Q: What does DFT-r2SCAN give for Ni9InGe2 in P4/mmm, #123?
A: The unscreened Drude plasma energy is 2.44 eV, the smallest principal Drude plasma energy ħω_p is 2.11 eV, the lowest plasmon energy is 17.35 eV, the quasi-static Q_LSPR (−ε_1/ε_2) at 633 nm is 0.60, the solar absorptance of an opaque sample is 33 % and the visible light transmission (VLT) through a 10 nm film is 22 %.

Task: estimate the DFT-r2SCAN result for Pt2ZnAl in P4/mmm, #123.
Answer: occupation n_5d per Pt atom 9.1, DOS-weighted average of E − E_F over occupied Pt 5d states -4.28 eV, occupation n_3d per Zn atom 10, DOS-weighted average of E − E_F over occupied Zn 3d states -7.83 eV, occupation n_3p per Al atom 2.3 and DOS-weighted average of E − E_F over occupied Al 3p states -5.43 eV

Q: What does r2SCAN+rVV10 give for the 121Sb Mössbauer spectrum of RaThSb2 in R-3m, #166?
A: The chemical isomer shift of antimony with respect to InSb is 1.04 mm/s, the e²qQ for Sb is -0.57 mm/s, the electric field gradient V_zz at Sb is 1.30 ×10²¹ V/m² and the antimony electric field gradient (EFG) asymmetry parameter is 0.00.

Q: What does DFT-r2SCAN give for Re4Si7 in Cm, #8?
A: The K_0 is 239 GPa.

Q: What does DFT-r2SCAN give for Sc2ZrGa3 in Cmmm, #65?
A: The bare plasma frequency ω_pl is 3.88 eV, the Fermi-surface rms average of v_F is 4.21 ×10⁵ m/s, the ρλ is 16.1 ×10⁻¹⁶ Ω m², the smallest principal plasma frequency is 3.37 eV, the largest principal plasma frequency is 4.38 eV and the best-axis ρλ is 12.8 ×10⁻¹⁶ Ω m².

Task: estimate the r2SCAN+U result for LiFeBO3 in P1, #1.
Answer: magnetic moment per atom 0.22 Bohr magnetons per atom

Task: estimate the DFT-r2SCAN result for BaBi2F8 in C2/m, #12.
Answer: E_f -3.06 eV atom⁻¹

Task: estimate the r2SCAN+rVV10 result for lithium tetraiodoindate in P21/c, #14.
Answer: rigidity modulus 7.1 GPa, elastic modulus (E) 17.8 GPa, Poisson ratio 0.25, D_calc 4.61 g/cm³, bulk modulus B 11.5 GPa and universal anisotropy index A^U 0.40

Q: What does r2SCAN+rVV10 give for MnSnS4 in P2/m, #10?
A: The rigidity modulus is 22.7 GPa, the elastic modulus (E) is 56.5 GPa, the Poisson ratio is 0.25, the D_calc is 3.97 g/cm³, the bulk modulus B is 27.0 GPa and the universal anisotropy index A^U is 6.6.

Q: What does r2SCAN+rVV10 give for elemental bismuth in I4/mmm, #139?
A: The average atomic basin volume of bismuth from Bader analysis is 33.5 Å^3.

Q: What does r2SCAN+rVV10 give for Sr8Sb5I in I-4, #82?
A: The volume is 35.6 Å3/atom.

Task: estimate the DFT-r2SCAN result for Hf6CrGa2 in P-62m, #189.
Answer: magnitude of the Cr spin magnetic moment with spin-orbit coupling 2.42 μ_B